Computed values

When DyTb<sub>2</sub>Rb<sub>3</sub>O<sub>6</sub> in C2/m is calculated with HSE06 hybrid DFT (remark: 4f levels left out), the calculated band gap E<sub>g</sub> is 5.05 eV. We ran r2SCAN meta-GGA on GaPt<sub>6</sub>Zr in P4/mmm and found that its ρλ along the worst axis is 17.1 ×10⁻¹⁶ Ω m². When ZnCo<sub>6</sub>As<sub>4</sub> in P-6m2 is calculated with r2SCAN meta-GGA, the average atomic basin volume of cobalt from Bader analysis is 10.9 Å^3, the average atomic basin volume of zinc from Bader analysis is 12.2 Å^3 and the average atomic basin volume of arsenic from Bader analysis is 15.3 Å^3. When Ga<sub>2</sub>IrMg<sub>6</sub> in P-62m is calculated with r2SCAN meta-GGA, the shortest Mg–Ir bond length is 2.65 Å and the shortest Mg–Ga bond length is 2.88 Å. When PdK<sub>2</sub>CsO<sub>2</sub> in Pnnm is calculated with HSE06 hybrid DFT, the calculated band gap E<sub>g</sub> is 1.81 eV. We ran r2SCAN+U on PuRb<sub>2</sub>CsBr<sub>6</sub> in P2<sub>1</sub>/c and found that its E<sub>VBM</sub> − E<sub>VBM</sub>(opposite spin) is 1.12 eV and its spin splitting between the conduction band edges is 1.71 eV. When the 121Sb Mössbauer spectrum of La2Pd4Sb3P in P-4m2 is calculated with r2SCAN meta-GGA, the average isomer shift relative to InSb is 1.23 mm/s. When CrSiSe3 in R-3 is calculated with r2SCAN+rVV10 shifted to the HSE06 gap, the long-wavelength refractive index is 2.91, the electronic contribution to the dielectric constant is 8.45, the index of refraction at 589 nm is 3.36, the long-wavelength birefringence is 0.361, the birefringence at 589 nm is 0.531 and the threshold energy for direct absorption of 1 per micrometer is 2.37 eV. We ran r2SCAN+rVV10 on C2H8N10 in P21/c and found that its formation energy from the elements is -0.10 eV/atom. When Nb12IrAl3 in Pmmm is calculated with r2SCAN meta-GGA, the niobium 4d occupation number per atom is 4.3, the occupied Nb 4d band center relative to the Fermi level is -1.99 eV, the iridium 5d occupation number per atom is 7.7, the occupied Ir 5d band center relative to the Fermi level is -3.58 eV, the aluminum 3p occupation number per atom is 2.2 and the occupied Al 3p band center relative to the Fermi level is -2.53 eV. We ran r2SCAN+rVV10 on Cm2SiAt2 in P-3m1 and found that its Cm 6d electron count per atom (filled states) is 2.0, its Cm 6d band centre vs. E<sub>F</sub> (occupied states) is -2.46 eV, its Cm 5f electron count per atom (filled states) is 7.1, its Cm 5f band centre vs. E<sub>F</sub> (occupied states) is -3.43 eV, its silicon 3p occupation number per atom is 3.1 and its occupied Si 3p band center relative to the Fermi level is -1.13 eV. When PdNi<sub>2</sub>F<sub>6</sub> in P-31m is calculated with r2SCAN+U, the average atomic basin volume of nickel from Bader analysis is 8.7 Å^3, the average atomic basin volume of palladium from Bader analysis is 14.9 Å^3 and the average atomic basin volume of fluorine from Bader analysis is 12.6 Å^3. When ULiRb<sub>2</sub>Br<sub>6</sub> in Fm-3m is calculated with HSE06 hybrid DFT, the calculated band gap E<sub>g</sub> is 2.82 eV. When LiEu<sub>2</sub>AlC<sub>4</sub>N<sub>8</sub> in C2/c is calculated with r2SCAN meta-GGA, the average atomic basin volume of lithium from Bader analysis is 3.5 Å^3, the average atomic basin volume of europium from Bader analysis is 18.9 Å^3, the average atomic basin volume of aluminum from Bader analysis is 3.9 Å^3, the average atomic basin volume of carbon from Bader analysis is 7.0 Å^3 and the average atomic basin volume of nitrogen from Bader analysis is 18.5 Å^3. When C<sub>8</sub>H<sub>6</sub>Br<sub>4</sub> in P-1 is calculated with r2SCAN+rVV10, the ΔE(VB1–VB2) is 0.44 eV. When NiNbP in Pnma is calculated with r2SCAN meta-GGA, the electric field gradient V<sub>zz</sub> at Nb is 3.31 ×10²¹ V/m², the EFG asymmetry (Nb) is 0.38, the Nb quadrupolar coupling constant C<sub>Q</sub> (absolute value) is 25.6 MHz, the highest pure quadrupole resonance frequency of niobium is 4.22 MHz, the electric field gradient V<sub>zz</sub> at Ni is 1.66 ×10²¹ V/m² and the EFG asymmetry (Ni) is 0.28. When Pt<sub>2</sub>Zr<sub>13</sub> in P-1 is calculated with r2SCAN meta-GGA, the zirconium 4d occupation number per atom is 3.1, the occupied Zr 4d band center relative to the Fermi level is -1.48 eV, the platinum 5d occupation number per atom is 8.8 and the occupied Pt 5d band center relative to the Fermi level is -4.18 eV. We ran r2SCAN meta-GGA on YNiZnGa2 in I-4m2 and found that its ħω_p is 5.44 eV, its square root of the mean-square Fermi velocity is 5.78 ×10⁵ m/s, its electrical resistivity times electron MFP is 10.5 ×10⁻¹⁶ Ω m², its lowest plasma frequency ω<sub>p</sub> is 5.31 eV, its maximum plasma frequency is 5.70 eV and its resistivity × MFP along the best axis is 9.94 ×10⁻¹⁶ Ω m². When C<sub>13</sub>H<sub>9</sub>ClN<sub>2</sub>O<sub>2</sub>S in P-1 is calculated with r2SCAN+rVV10, the Cl quadrupolar coupling constant C<sub>Q</sub> (absolute value) is 68.5 MHz and the highest pure quadrupole resonance frequency of chlorine is 34.3 MHz. We ran r2SCAN+rVV10 on C<sub>8</sub>H<sub>18</sub>S<sub>2</sub>Te in C2/c and found that its ΔE(VB1–VB2) is 0.00 eV. When MgScRhO4 in Imma is calculated with r2SCAN meta-GGA, the Sc quadrupolar coupling constant C<sub>Q</sub> (absolute value) is 8.80 MHz, the highest pure quadrupole resonance frequency of scandium is 1.69 MHz, the electric field gradient V<sub>zz</sub> at Rh is -2.64 ×10²¹ V/m² and the EFG asymmetry (Rh) is 0.12. We ran r2SCAN+rVV10 on C<sub>11</sub>H<sub>10</sub>CrO<sub>3</sub> in P2<sub>1</sub>/m and found that its calculated direct band gap is 3.24 eV. We ran r2SCAN+rVV10 on La<sub>2</sub>CaTe<sub>3</sub> in P-3m1 and found that its ρλ along the worst axis is 94.7 ×10⁻¹⁶ Ω m². When V<sub>3</sub>LiCs<sub>2</sub>F<sub>12</sub> in R-3 is calculated with r2SCAN+U, the formation energy from the elements is -3.23 eV/atom. We ran r2SCAN+rVV10 on PdLa<sub>6</sub>Cl<sub>11</sub> in C2/m and found that its electron effective mass at 2° from the c axis is 0.75 m0, its m<sub>n</sub>* at 2° to the bc-plane normal is 6.4 m0 and its conduction-band effective mass along b is 9.8 m0. When C<sub>10</sub>H<sub>8</sub>Cl<sub>2</sub>N<sub>8</sub>Zn in Cc is calculated with r2SCAN+rVV10, the m<sub>h</sub>* along b is 7.5 m0, the hole effective mass along a direction 32° from [101] is 11 m0 and the hole effective mass along a direction 15° from [10−1] is 22 m0. We ran r2SCAN meta-GGA on RhPt3Cu2 in P4/mmm and found that its average interband dielectric loss factor ε″ over the 800–2500 nm band is 62. We ran r2SCAN+rVV10 on RbNaInI3 in P21/m and found that its V/N is 41.8 Å^3/atom. We ran r2SCAN meta-GGA on Pt<sub>2</sub>Pd<sub>4</sub>La<sub>2</sub>P in I4/mmm and found that its electric field gradient V<sub>zz</sub> at La is 4.04 ×10²¹ V/m², its EFG asymmetry (La) is 0.00, its La quadrupolar coupling constant C<sub>Q</sub> (absolute value) is 20.1 MHz, its highest pure quadrupole resonance frequency of lanthanum is 4.31 MHz, its electric field gradient V<sub>zz</sub> at P is 1.14 ×10²¹ V/m² and its EFG asymmetry (P) is 0.00. When Zr<sub>2</sub>HfMg in P4/mmm is calculated with r2SCAN meta-GGA, the Hf 5d contribution to N(E<sub>F</sub>) in states per eV per Hf atom is 0.43 and the Zr 4d contribution to N(E<sub>F</sub>) in states per eV per Zr atom is 1.24. When RuCa<sub>3</sub>O<sub>6</sub> in P2<sub>1</sub>/c is calculated with r2SCAN meta-GGA, the Ca 3d contribution to N(E<sub>F</sub>) in states per eV per Ca atom is 0.046, the Ru 4d contribution to N(E<sub>F</sub>) in states per eV per Ru atom is 1.44 and the O 2p contribution to N(E<sub>F</sub>) in states per eV per O atom is 0.35. When Sr<sub>2</sub>BaSbN in P4/mmm is calculated with r2SCAN+rVV10, the formation energy from the elements is -1.11 eV/atom.